[PET-OMat-S (machine-learned potential)] MgSnPAs in Cc, no. 9: Debye temperature from elastic wave velocities = 287.9 K
[GFN1-xTB (tight binding)] ordered GaAs0.8P0.2 in Imm2, no. 44: Debye temperature from elastic wave velocities = 295.8 K
[rVV10] Tl4H4TeSe3 in P1, no. 1: Debye temperature from elastic wave velocities = 113.5 K
[PBEsol] HfRu2Sb in P4/mmm, no. 123: Debye temperature from elastic wave velocities = 342.2 K
[HSE06] Ti4NO in P2/m, no. 10: Debye temperature from elastic wave velocities = 776.2 K
[PET-OMat-S (machine-learned potential)] Ba2AuAs in R3m, no. 160: Debye temperature from elastic wave velocities = 136.7 K
[PET-OMat-S (machine-learned potential)] AgTeS in P1, no. 1: Debye temperature from elastic wave velocities = 143.6 K
[PBEsol] Zr2AuC in R-3m, no. 166: Debye temperature from elastic wave velocities = 352.8 K
[PET-OMat-S (machine-learned potential)] RbVOCl4 in C2, no. 5 (remark: doubtful: it relaxed to a cell whose proportions differ from the given one's by over 8%): Debye temperature from elastic wave velocities = 116.7 K
[PBEsol] ordered InSn0.5Ge0.5Se2 in P2/m, no. 10: Debye temperature from elastic wave velocities = 208.1 K
[PET-OMat-S (machine-learned potential)] RbCsMgBr2Cl2 in I4mm, no. 107: Debye temperature from elastic wave velocities = 157.0 K
[PBEsol] ordered Mg0.2Zn0.8Se in I-4, no. 82: Debye temperature from elastic wave velocities = 263.4 K
[PBEsol] chalcopyrite zinc silicon nitride: Debye temperature from elastic wave velocities = 752.9 K
[PBEsol] CaSO4 (anhydrous calcium sulfate) in Pmn21, no. 31: Debye temperature from elastic wave velocities = 424.7 K
[PBEsol] Rh2ZnGe in P4/mmm, no. 123: Debye temperature from elastic wave velocities = 327.2 K
[PBEsol] Sr2Bi2O7 in Imma: Debye temperature from elastic wave velocities = 393.6 K
[PET-MAD-S 1.6 (machine-learned potential)] Fr2NbSeICl4 in I4mm, no. 107: Debye temperature from elastic wave velocities = 129.2 K
[PBEsol] Cs3KRb2Au3F3 in Cm: Debye temperature from elastic wave velocities = 101.9 K
[r2SCAN] Mg3NbN3 in Cmcm, no. 63: Debye temperature from elastic wave velocities = 527.9 K
[PBEsol] Rb2KInBr4 in P2/m, no. 10: Debye temperature from elastic wave velocities = 139.7 K
[PBEsol] VRh2Ir in P4/mmm, no. 123: Debye temperature from elastic wave velocities = 522.3 K
[PBEsol] SrGa2Al4 in Cmmm, no. 65: Debye temperature from elastic wave velocities = 257.1 K
[PBEsol] Lu2InGaN4 in Amm2: Debye temperature from elastic wave velocities = 307.5 K
[PBEsol] Sr2ZnPBi in P21/m, no. 11: Debye temperature from elastic wave velocities = 203.2 K